Calculated properties

Ba4Si2N4Br2ICl in P1, #1
functional: GGA-PBEsol
formation energy from the elements: -1.35 eV/atom

In2CuAuNi2 in P-6m2, #187
functional: r2SCAN+rVV10
density of states N(E) averaged over approximately E_F ± 0.2 eV: 0.485 states/eV per atom